Simulation summary

* reaction Ni(EtCp)2* → Ni(cyclo[C(CHCH3)CHCHCHCH])(EtCp)* + H* on Si-terminated NiSi2(111): optB88-vdW//rev-vdW-DF2 (remark: this method puts whole depositions too far uphill) reaction energy with each species adsorbed separately -0.35 eV
* non-crystalline SiO2 with 4.1 surface OH groups per square nanometer, reaction Mo(cht)(CO)3 → Mo(cht)(CO)2* + CO (Mo(cht)(CO)3 = tricarbonyl(cycloheptatriene)molybdenum) at a full inhibitor layer of trimethoxy(propyl)silane (bound by Si(nPr)(OMe)3 + H* → SiC5H13O2* + CH4O; 2.8 per nm²), less one molecule per cell,, supercell area of 1.45 nm²: optB88-vdW//r²SCAN+rVV10 (remark: not checked against measurements; one patch of a glass that a learned potential made; the slab has a lower form) reaction energy from the separated reactants to the adsorbed products 0.11 eV, E(separated products) − E(separated reactants) 0.51 eV
* CHCHCHCHCHCHO(a) → CHCHCHCHCHCO(a) + H(a) on the Rh(111) facet: rev-vdW-DF2 (remark: not checked against measurements) reaction energy with each species adsorbed separately -0.35 eV
* the reaction C2* → 2 C* on Al/Ni-terminated NiAl(110): rev-vdW-DF2 (remark: not checked against measurements) reaction energy with each species adsorbed separately 0.28 eV
* surface reaction Ta(NH2)I3(ads) → Ta(HI)(NH)I2(ads) on N-terminated ε-TaN(10-11): RPBE//rev-vdW-DF2 (remark: this method puts whole depositions too far uphill) reaction energy with each species adsorbed separately 1.50 eV
* reaction Ti(CH3CH(CH2)CH3)(N(CH3)2)2Cl* → Ti(CH3C(CH2)CH3)(N(CH3)2)2Cl* + H* on Al-terminated γ-TiAl(110): optB88-vdW//rev-vdW-DF2 (remark: this method puts whole depositions too far uphill) reaction energy with each species adsorbed separately 0.08 eV
* WI3(a) → WI2(a) + I(a) on the W(110) facet: RPBE//rev-vdW-DF2 (remark: this method puts whole depositions too far uphill; a bond is so stretched that an adsorbate may be little more than its pieces) reaction energy with each species adsorbed separately -0.16 eV
* reaction Ru(chd)(CO)2* → Ru(chd)(CO)* + CO* on Ru(10-15), chd: 1,3-cyclohexadiene: optB88-vdW//rev-vdW-DF2 (remark: this method puts whole depositions too far uphill) reaction energy with each species adsorbed separately -0.04 eV
* non-crystalline HfO2 with 6.7 surface OH groups per square nanometer, reaction C3H7O* → C3H6 + O* + H* at a full inhibitor layer of isopropanol (bound by iPrOH + OH* → C3H7O* + H2O; 5.0 per nm²), supercell area of 1.19 nm²: ωB97M-V//r²SCAN+rVV10 (remark: r2SCAN+rVV10 missed its lab check on layers' densities and losses; one patch of a glass that a learned potential made) ΔE_rxn (adsorbed products) 0.86 eV, reaction energy including product desorption 1.30 eV, energy cost of desorbing the volatile by-product 0.44 eV
* CH2C(a) → CHC(a) + H(a) on the Mo(110) facet: rev-vdW-DF2 (remark: not checked against measurements) reaction energy with each species adsorbed separately -0.94 eV
* amorphous Si36F8O68 representing fluorosilicate glass (SiOF) with 7 at.% F, reaction Si-O + NH3 → Si-NH2 + H-O of one molecule with one Si-O bond, single typical site: bond length 1.62 Å, Si under attack with 4 O neighbors, departing O with 2 Si neighbors and a bond angle of 150°: r²SCAN+rVV10 (remark: this method missed its lab check on reaction energies; the glass is a bond-switching model) energy of the product minus that of the free molecule plus the empty glass 0.73 eV
* amorphous SiBCN with 8 at.% H (Si28B24N54C8H10 model), reaction B-N + NH3 → B-NH2 + H-N of one molecule with one B-N bond, B bonded to 2 N and 1 C is attacked and N bonded to 2 B and 1 Si leaves, its back bonds at 102° and 112° to the one 1.48 Å bond chosen for a low TS: r²SCAN on r²SCAN+rVV10 geometries (remark: the same calculation in r2SCAN+rVV10 missed its lab check on reaction energies; the glass is a bond-switching model; other bonds change too; this glass's gap and easiest reactions may be those of defects; the molecule falls apart with next to no barrier) energy of the product minus that of the free molecule plus the empty glass -0.99 eV
* clean Si(001)-2×1 whose outermost atomic layer is Ge, reaction C (adatom) + Ge (top layer) → C (top layer) + Ge (adatom) (an adatom's exchange into the top layer), surface supercell of 2.36 nm²: HSE06-D3(BJ)//r²SCAN+rVV10 (remark: not checked against measurements) reaction energy ΔE -1.38 eV, ΔEr to the product at the lowest-energy site found -1.60 eV
* Ta(CH3)3Cl(a) → Ta(CH3)3(a) + Cl(a) on the Si-terminated (10-12) face of TaSi2: RPBE//rev-vdW-DF2 (remark: this method puts whole depositions too far uphill; the surface itself rearranges) reaction energy with each species adsorbed separately -0.54 eV
* fluorinated α-Al2O3 (0001) surface with an F coverage of 15.3 nm⁻², ligand transfer F* + AlCl(CH3)2 → Cl* + AlF(CH3)2, which hands Cl to a top Al atom (originally bonded to 3 O and 3 F; already with 2 Cl in place of as many F), cell area 1.37 nm²: ωB97M-V//r²SCAN+rVV10 (remark: not checked against measurements; a surface atom is also pulled from its site) reaction energy to the adsorbed products, referenced to the separated reactants, excluding desorption 0.15 eV
* CH2CHC(a) → CHCHC(a) + H(a) on the Co(0001) facet: optB88-vdW//rev-vdW-DF2 (remark: not checked against measurements) reaction energy with each species adsorbed separately -0.01 eV
* Si0.5Ge0.5(100)-(2×1) slab with every dimer atom bonded to a single F, etch step (*Ge)(*Si)SiF2 + F(g) → (*Si)SiF3 + *Ge• (F• breaking the Si-Ge back bond, from the Si side; once the site has reacted with 1 F2), Si site, starting bond distances to F/F/Si/Ge = 1.59/1.59/2.34/2.38 Å, 1.22 nm² cell: rev-vdW-DF2//r²SCAN+rVV10 (remark: not checked against measurements; its electronic state is in doubt; one random arrangement of the alloy) reaction energy relative to the separated reactants -4.22 eV
* CO* → C* + O* on N/Ti-terminated TiN(100): r²SCAN+rVV10//rev-vdW-DF2 (remark: not checked against measurements) reaction energy with each species adsorbed separately 0.40 eV
* cyclo[CH(SiCl)CHCHCHCH](ads) → cyclo[CH(Si)CHCHCHCH](ads) + Cl(ads) on the mixed Ru/Si-terminated (110) surface of CsCl-structured RuSi: optB88-vdW//rev-vdW-DF2 (remark: not checked against measurements) reaction energy with each species adsorbed separately 0.89 eV
* β-Si3N4(0001) surface with 6.0 NH2 groups and 6.0 NH groups per nm², etch step (*N)2(*NH)Hf(NH2) + HF(g) + H2O(g) → (*N)2(*NH)HfF + H2O(g) + NH3(g) (HF replacing NH2, with H2O as the proton's relay; Hf in place of the reacting Si atom; the site also has a dative bond to *NH), in-plane cell area of 1.50 nm²: HSE06-D3(BJ)//r²SCAN+rVV10 (remark: not checked against measurements) net energy change from isolated reactants to isolated products -1.30 eV, E(adsorbed products) − E(separated reactants) -2.21 eV, E_des (both gaseous products together) 0.91 eV
* amorphous InGaZnO4 with 6.9 OH per nm², reaction OH* + aniline → NHPh* + H2O, 1.16 nm² cell: HSE06-D3(BJ)//r²SCAN+rVV10 (remark: not checked against measurements; one patch of a glass that a learned potential made; other bonds change too; the slab has a lower form) E(separated products) − E(separated reactants) 0.12 eV, energy cost of desorbing the volatile by-product 0.93 eV
* reaction Ti(N(CH3)2)2Cl* + AlH(CH3)2Cl* → Ti(N(CH3)2)2(CH3)Cl* + AlH(CH3)Cl* on Al-terminated Al3Ti(110): rev-vdW-DF2 (remark: this method puts whole depositions too far uphill) reaction energy with each species adsorbed separately 0.01 eV
* CH3C(O)2CHC(CH3)O* → acac* + O* on the Ir(211) surface, acac: acetylacetonate: rev-vdW-DF2 (remark: not checked against measurements) reaction energy with each species adsorbed separately -1.18 eV
* hydroxylated monoclinic ZrO2 (-111) surface with a bridging OH density of 4.5 nm⁻², reaction O-[C3H9Si]* + MoCl5 → O-MoCl4* + [C3H9Si]Cl at a full inhibitor layer of (dimethylamino)trimethylsilane (bound by SiMe3(NMe2) + H* → SiC3H9* + C2H7N; 3.0 per nm²), less one molecule per cell,, supercell area of 1.33 nm²: optB88-vdW//r²SCAN+rVV10 (remark: not checked against measurements; other bonds change too) reaction energy from the separated reactants to the adsorbed products -2.80 eV, E(separated products) − E(separated reactants) -2.11 eV